First-principles data

compound & system & theory & remark & result \\
\hline
ZnEt2 adsorbed on bare α-Al2O3(0001) & coverage 0.73 per nm², intact & r2SCAN+rVV10 & not checked against measurements; at best metastable, as a reacted form is lower in r2SCAN+rVV10 & adsorption energy E_ads (negative = exothermic) -2.20 eV \\
HfCl₄ on amorphous SiO₂ (4.1 F per nm²) & 0.69 intact molecules per nm² & RPA+rSE@PBEsol//r2SCAN+rVV10 & not checked against measurements; one small patch, and a learned potential made the glass; the surface is metastable, as it has a lower form & adsorption energy E_ads (negative = exothermic) -0.58 eV \\
AlF₃ on Ru(0001) & - & r2SCAN+rVV10//rev-vdW-DF2 & the same calculation in rev-vdW-DF2 missed its lab check & E_ads (negative if bound) -1.98 eV; reaction energy of formation from solid aluminum, gaseous HF and gaseous H₂ -5.77 eV \\
C₂H₄ on the Si(100)-(2×1):Cl surface, one Cl on every dimer atom & 0.85 intact molecules per nm² & ωB97M-V//r2SCAN+rVV10 & not checked against measurements; at best metastable, as a reacted form is lower in r2SCAN+rVV10 & adsorption energy E_ads (negative = exothermic) -0.18 eV \\
MoO2Cl adsorbed on Mo(110) & - & rev-vdW-DF2 & this method missed its lab check; some starts fell apart, so it may be short-lived & E_ads (negative if bound) -5.51 eV; ΔEf [Mo(s), HCl(g), H₂O(g), H₂(g) reference] -3.73 eV \\
EtI adsorbed on bare RuO2(110) & 0.85 intact molecules per nm² & rev-vdW-DF2 & the same calculation in r2SCAN+rVV10 missed its lab check & adsorption energy E_ads (negative = exothermic) -1.32 eV \\
atomic Cl adsorbate on a bare amorphous InGaZnO₄ slab & areal density of adsorbates: 0.86 nm⁻² & RPBE-D3//r2SCAN+rVV10 & not checked against measurements; the gap nearly closes, so it's sensitive to the cell and method; one small patch, and a learned potential made the glass & adsorption energy E_ads (negative = exothermic) -1.85 eV; adsorption energy relative to ½ Cl₂ -0.56 eV \\
Ru(tmm)(CO)3 adsorbed on Al-terminated RuAl(100) precovered with 1.9 tmm per nm² & 1.61 nm² cell, tmm: trimethylenemethane & rev-vdW-DF2 & this method missed its lab check on clean surfaces & E_ads (negative if bound) -1.49 eV; ΔΔE_ads vs. clean surface (positive = weaker binding) 0.04 eV \\
atomic Cl on beta-Si₃N₄(10-10) with 4.5 NH₂/nm² and 4.5 NH/nm² & areal density of adsorbates: 0.76 nm⁻² & rev-vdW-DF2//r2SCAN+rVV10 & not checked against measurements & adsorption energy E_ads (negative = exothermic) -1.95 eV; adsorption energy relative to ½ Cl₂ -0.54 eV \\
Al/Ir-terminated IrAl(110) with adsorbed Al(CH₃)₂F & - & rev-vdW-DF2 & this method missed its lab check & E_ads (negative if bound) -2.05 eV; ΔEf [Al(s), CH₄(g), HF(g), H₂(g) reference] -2.15 eV \\
N₂O on Ni(111) & - & rev-vdW-DF2 & this method missed its lab check & E_ads (negative if bound) -0.61 eV; formation energy w.r.t. NH₃(g) + H₂O(g) + H₂(g) 3.78 eV \\
hexafluoroacetylacetone (enol) adsorbed on bare anatase TiO2(101) & 0.86 intact molecules per nm² & rev-vdW-DF2//r2SCAN+rVV10 & not checked against measurements; at best metastable, as a reacted form is lower in r2SCAN+rVV10 & adsorption energy E_ads (negative = exothermic) -0.71 eV \\
HfCp2Cl2 adsorbed on TiN(111), with a full layer of O in the places of the next N, and H on one O in three & 1.08 intact molecules per nm² & rev-vdW-DF2 & not checked against measurements; an idealized termination & adsorption energy E_ads (negative = exothermic) -0.94 eV \\
NH₃ on amorphous HfO₂ (6.7 F per nm²) & 0.84 intact molecules per nm² & RPA@PBEsol//r2SCAN+rVV10 & not checked against measurements; one small patch, and a learned potential made the glass; the surface is metastable, as it has a lower form; a bond of the surface opens & adsorption energy E_ads (negative = exothermic) -1.54 eV \\
Ti(NMe2)4 adsorbed on hydroxylated bixbyite Y2O3(111), with 3.1 bridging OH per nm² & 0.52 intact molecules per nm² & rev-vdW-DF2//r2SCAN+rVV10 & not checked against measurements & adsorption energy E_ads (negative = exothermic) -1.34 eV \\
EtOH adsorbed on bare MgO(100) & coverage 0.71 per nm², intact & r2SCAN+rVV10 & - & adsorption energy E_ads (negative = exothermic) -0.79 eV \\
Al/Rh-terminated RhAl(110) surface with adsorbed Al(N(CH₃)₂)2F & - & rev-vdW-DF2 & this method missed its lab check & E_ads (negative if bound) -2.75 eV; formation energy referenced to solid Al and gas-phase CH₄, NH₃, HF and H₂ -0.77 eV \\
HF adsorbed on bare GaP(110) & coverage 0.80 per nm², intact & RPBE-D3//r2SCAN+rVV10 & the same calculation in r2SCAN+rVV10 missed its lab check & adsorption energy E_ads (negative = exothermic) -0.47 eV \\
H₂Se adsorbed on Ir(111)-(2×2)-O with 0.25 ML O in fcc hollows & 0.98 intact molecules per nm² & RPBE & not checked against measurements & adsorption energy E_ads (negative = exothermic) -0.70 eV \\
H₂O on defective single-layer MoS₂ (unsupported), with 1 in 16 S sites of the top S layer vacant & 0.72 intact molecules per nm² & RPBE-D3//r2SCAN+rVV10 & not checked against measurements & adsorption energy E_ads (negative = exothermic) -0.18 eV \\
SiFI3 adsorbed on Si-terminated C54-TiSi2(111) & - & r2SCAN+rVV10//rev-vdW-DF2 & the same calculation in rev-vdW-DF2 missed its lab check & E_ads (negative if bound) -0.63 eV; formation energy relative to HF(g), SiH₄(g), HI(g) and H₂(g) -3.95 eV \\
CO adsorbed on Ge(100)-(2×1) with one OH and one H per dimer, all OH on the same side of the row & 0.78 intact molecules per nm² & HSE06-D3//r2SCAN+rVV10 & not checked against measurements; at best metastable, as a reacted form is lower in r2SCAN+rVV10 & adsorption energy E_ads (negative = exothermic) -0.23 eV \\
SiHF₃(ads) on Mo₃Si(110) with Si termination & - & RPBE//rev-vdW-DF2 & the same calculation in rev-vdW-DF2 missed its lab check & E_ads (negative if bound) -0.13 eV; formation energy w.r.t. HF(g) + SiH₄(g) + H₂(g) -3.65 eV \\
tBuNH2 adsorbed on bare Co(0001) & 1.19 intact molecules per nm² & r2SCAN+rVV10 & this method missed its lab check & adsorption energy E_ads (negative = exothermic) -1.27 eV \\